First-principles data

compound  space group  case  method  remark  result
perovskite-structured NdAlO$_3$  -  stress-free, space group Pnma  DFT (PBEsol)  not checked against measurements; functionals give different space groups  lowest non-acoustic phonon frequency at the gamma point (20-atom cell, LO-TO splitting omitted) 33 1/cm; highest zone-centre optical phonon frequency in the 20-atom cell without LO-TO splitting 756 1/cm
2H-WSe$_2$  -  interstitial P  r²SCAN+rVV10  the spin is unsure; a lower state may be missing  unpaired electron number in the q = +1 state 0.0; unpaired electron number in the q = 0 state 1; unpaired electron number in the q = -1 state 0.0; P local moment for q = 0 (PAW sphere) 0.00 Bohr magnetons
Ni vacancy on Al-terminated D513 Ni2Al3(10-10)  -  ideal cut, lowest-energy termination  RPBE + transition-state theory with r²SCAN vibrations  the same calculation in r2SCAN missed its lab check on pure metals' adatoms; its lowest form is Al vacancy plus Al on Ni's site; a lower path may exist  decimal logarithm of the defect diffusivity in cm²/s for surface migration across [010] at 300 °C -20.8
gas-phase reaction WCl4(NH2)2 → WCl4(NH2) + NH2  -  -  a collision-limit estimate on ωB97M(2)//PBE0-D3(BJ)  not checked against measurements  upper limit of log10 k∞ (k∞ in s⁻¹) at 200 °C -4.9; upper limit of log10 k∞ (k∞ in s⁻¹) at 300 °C -0.7; upper limit of log10 k∞ (k∞ in s⁻¹) at 400 °C 2.3
alpha-quartz SiO$_2$  -  vacancy–P complex ($\mathrm{Vac_{O}}$–$\mathrm{P_{Si}}$), charge 0, spin 1/2, about C1 symmetry  PBEsol on HSE06 geometries  -  spin population summed over all O atoms 0.30 electrons; spin population summed over all P atoms 0.29 electrons; spin population summed over all Si atoms 0.41 electrons
gas-phase dissociation ZnCl(NEt2) → Zn(NEt2) + Cl  -  -  PBE0-D3(BJ)//ωB97X-D3(BJ)  not checked against measurements  dissociation energy at 0 K 4.61 eV
m-HfO$_2$  -  interstitial W, charge +1, spin 1/2, about C1 symmetry, nucleus: W with 6 O at 2.09 to 2.21 Å and 4 Hf at 2.59 to 2.84 Å, part of the defect and with the most spin  DD-PBE0 on HSE06 geometries  transition-metal guests' couplings missed their lab check; the orbital term is left out, and may be large; the isotropic part lacks core polarization  anisotropic ¹⁸³W hyperfine coupling constant b (A∥ = a + 2b) 14.0 MHz
CaSi  Cmcm  vacancy-mediated Ca self-diffusion jump, 3.9 Å jump with fractional vector 0, 0, -1  r2SCAN meta-GGA  not checked against measurements  energy barrier E$_b$ 1.74 eV